Computed values

| Formula | Space group | Case | Method | Remark | Result |
|---|---|---|---|---|---|
| tetragonal Al5N2P2Bi | I-4m2 | - | revTPSS | doubtful | N(E) within ~0.2 eV of EF 0.264 states/eV per atom |
| tetragonal LaCoPtSi2 | P4/nmm | cell parameters taken from LaIrPtSi2 | HSE03 | - | magnetization M 0.16 μ_B/atom |
| α-TeVO4 | - | +1.5% equibiaxial strain in (100), other strain components zero | r²SCAN | - | magnetization M 0.17 μ_B/atom |
| pyrite-type platinum dioxide | - | under biaxial strain of +2.4% in the (111) plane | mBEEF | - | volume 10.2 Å³/atom |